## RbCrV2O7 [P2/c]
r2SCAN meta-GGA results
remark: the magnetic order is undecided
net magnetic moment μ: 0.3 μ_B/atom